DFT results

Calculations on Ru(CH2CHCHCH2)(PhEt) adsorbed on Ru(10-15) precovered with 5.9 NH per nm² (1.69 nm² cell, PhEt: ethylbenzene) with optB88-vdW//rev-vdW-DF2 (remark: the same calculation in rev-vdW-DF2 missed its lab check on clean surfaces; the layer rearranges into a higher form than its reference, and a lower one may exist; the search may have missed a lower arrangement of the layer) yield a binding energy to the surface (negative if bound) of -2.96 eV and a shift in adsorption energy vs. the clean surface (positive if weaker) of 1.49 eV.
Calculations on AlCl3 adsorbed on Al/Rh-terminated RhAl(110) precovered with 11.9 F per nm² (1.01 nm² cell) with rev-vdW-DF2 (remark: this method missed its lab check on clean surfaces; the surface itself rearranges; the layer rearranges into a lower form than its reference; an adsorbed state may be short-lived; it may split as it lands; may include a further rebuilding of the surface) yield a binding energy to the surface (negative if bound) of -1.66 eV.
With optB88-vdW//rev-vdW-DF2, we obtain for (CH3)3CNH2 on Cp-precovered Mo(110) (2.3 Cp/nm²) (cell cross-section 1.75 nm^2) (remark: the same calculation in rev-vdW-DF2 missed its lab check on clean surfaces) a binding energy to the surface (negative if bound) of -1.16 eV.
Calculations on AlEt3 adsorbed on Ge(100)-(2×1), with one OH and one H on each dimer, and every OH on the same side of the row (molecular adsorbate, areal density 0.78 nm⁻²) with rev-vdW-DF2//r2SCAN+rVV10 (remark: not checked against measurements; counts from the monomer, though the vapour can be largely dimers; at best metastable, as a reacted form is lower in r2SCAN+rVV10) yield a ΔE_ads (negative means binding) of -1.48 eV.
With HSE06-D3//r2SCAN+rVV10, we obtain for OH adsorbed on a clean amorphous HfO2 surface (molecular adsorbate, areal density 0.84 nm⁻²) (remark: not checked against measurements; one small patch, and a learned potential made the glass) a ΔE_ads (negative means binding) of -1.81 eV.
Calculations on H2O adsorbed on Si-terminated IrSi(011) (axes b < a < c) precovered with 15.3 Si per nm² (1.57 nm² cell) with RPBE//rev-vdW-DF2 (remark: the same calculation in rev-vdW-DF2 missed its lab check on clean surfaces; the surface itself rearranges; the layer is metastable) yield a binding energy to the surface (negative if bound) of -0.09 eV and a shift in adsorption energy vs. the clean surface (positive if weaker) of 0.23 eV.
Calculations on CH3 on PF3-precovered Rh(111) (3.0 PF3/nm²) (cell cross-section 1.01 nm^2) with r2SCAN+rVV10//rev-vdW-DF2 (remark: the same calculation in rev-vdW-DF2 missed its lab check on clean surfaces; the slab's lower magnetic state isn't used) yield a binding energy to the surface (negative if bound) of -2.11 eV and a shift in adsorption energy vs. the clean surface (positive if weaker) of 0.02 eV.
With HSE06-D3//r2SCAN+rVV10, we obtain for CoCp2 adsorbed on bare β-Si3N4(0001) (coverage 0.67 per nm², intact) (remark: not checked against measurements; partly dissociated, with a bond stretched by over 18%; the surface is metastable, as it has a lower form) a ΔE_ads (negative means binding) of -4.19 eV.
With RPBE//rev-vdW-DF2, we obtain for the Ni(PF3)4 adsorbate on the NiAl(110) slab with mixed Al–Ni termination and a pre-existing adlayer of 7.3 CH3 units per nm² (cell cross-section 1.64 nm^2) (remark: the same calculation in rev-vdW-DF2 missed its lab check on clean surfaces) a binding energy to the surface (negative if bound) of 0.35 eV and a shift in adsorption energy vs. the clean surface (positive if weaker) of 0.17 eV.
With r2SCAN+rVV10//rev-vdW-DF2, we obtain for SiHCl3 on the Si-terminated PtSi(011) surface (axes b < a < c) with a precoverage of 6.3 Cl per nm² (cell cross-section 1.58 nm^2) (remark: the same calculation in rev-vdW-DF2 missed its lab check on clean surfaces) a binding energy to the surface (negative if bound) of -0.35 eV and a shift in adsorption energy vs. the clean surface (positive if weaker) of 0.07 eV.
With RPBE//rev-vdW-DF2, we obtain for adsorbed AlH(CH3)2 on the aluminum-terminated (100) surface of RuAl already bearing 1.9 PF3 per square nanometer (cell cross-section 1.07 nm^2) (remark: the same calculation in rev-vdW-DF2 missed its lab check on clean surfaces; it may split as it lands) a binding energy to the surface (negative if bound) of -1.31 eV and a shift in adsorption energy vs. the clean surface (positive if weaker) of -0.03 eV.
With ωB97M-V//r2SCAN+rVV10, we obtain for CoCp2 adsorbed on bare bixbyite Y2O3(111) (molecular adsorbate, areal density 0.52 nm⁻²) (remark: not checked against measurements; partly dissociated, with a bond stretched by over 18%) a ΔE_ads (negative means binding) of -1.47 eV.